Simulation summary

According to PBE, LiFe2Tl in P63/mmc, no. 194 has a density of electronic states g(E) within roughly 0.2 eV on either side of the Fermi level of 0.825 states/eV per atom, a spin polarisation in the vicinity of the Fermi level of -50.10 % and a maximum site-projected spin moment of 2.398 Bohr magnetons. At the RPBE level, NiAs-type PtSb in P63/mmc, no. 194 shows a density of electronic states g(E) within roughly 0.2 eV on either side of the Fermi level of 0.496 states/eV per atom and an avg. Fermi velocity v_F of 7.484 10⁵ m/s. According to PBEsol, TiIrPd2Si4 in Pm, no. 6 has a density of electronic states g(E) within roughly 0.2 eV on either side of the Fermi level of 0.284 states/eV per atom. At the r2SCAN level, Ti2SiGe in P2/m, no. 10 ((001) biaxial strain, ε = -1.5%) shows a density of electronic states g(E) within roughly 0.2 eV on either side of the Fermi level of 0.488 states/eV per atom. At the LAK level, HfTiN2 in P4/mmm shows a density of electronic states g(E) within roughly 0.2 eV on either side of the Fermi level of 0.409 states/eV per atom and an avg. Fermi velocity v_F of 7.412 10⁵ m/s. According to r2SCAN, VTiCN in P4/mmm, no. 123 (+2% uniaxial deformation along [001]) has a density of electronic states g(E) within roughly 0.2 eV on either side of the Fermi level of 0.529 states/eV per atom and an avg. Fermi velocity v_F of 4.976 10⁵ m/s. According to PBE, a 2D form of AgGaSeTe has a density of electronic states g(E) within roughly 0.2 eV on either side of the Fermi level of 0.819 states/eV per atom. According to LDA+SOC, antiperovskite La3AlC has a density of electronic states g(E) within roughly 0.2 eV on either side of the Fermi level of 0.809 states/eV per atom. At the LDA level, Cd2ZrTiO6 in P4/mmm, no. 123 (remark: doubtful) shows a density of electronic states g(E) within roughly 0.2 eV on either side of the Fermi level of 0.052 states/eV per atom. According to LDA, In3AsSb2 in P3m1, no. 156 (remark: doubtful) has a density of electronic states g(E) within roughly 0.2 eV on either side of the Fermi level of 0.044 states/eV per atom. At the PBEsol level, Pt3CoSi4 in Pm, no. 6 shows a density of electronic states g(E) within roughly 0.2 eV on either side of the Fermi level of 0.263 states/eV per atom. At the r2SCAN level, AgLi in P4/mmm, no. 123 shows a density of electronic states g(E) within roughly 0.2 eV on either side of the Fermi level of 0.280 states/eV per atom and an avg. Fermi velocity v_F of 10.20 10⁵ m/s. At the rev-vdW-DF2 level, AlBNSb in P3m1 shows a density of electronic states g(E) within roughly 0.2 eV on either side of the Fermi level of 0.259 states/eV per atom. According to PBEsol, Ni4HCl in P2/m, no. 10 has a density of electronic states g(E) within roughly 0.2 eV on either side of the Fermi level of 1.240 states/eV per atom, a spin polarisation in the vicinity of the Fermi level of -57.19 % and a maximum site-projected spin moment of 0.517 Bohr magnetons. At the PBEsol level, KScPb2O6 in Amm2, no. 38 (remark: doubtful) shows a density of electronic states g(E) within roughly 0.2 eV on either side of the Fermi level of 0.069 states/eV per atom. According to PBE, Mn2Pd3Ag3 in I4mm (+1.5% uniaxial strain along [001]) has a density of electronic states g(E) within roughly 0.2 eV on either side of the Fermi level of 0.344 states/eV per atom, a spin polarisation in the vicinity of the Fermi level of -7.62 %, a maximum site-projected spin moment of 4.020 Bohr magnetons, a strain-induced change in total energy of 0.802 meV atom⁻¹ and a longitudinal stress in uniaxial tension (+) or compression (−) of 1.329 GPa.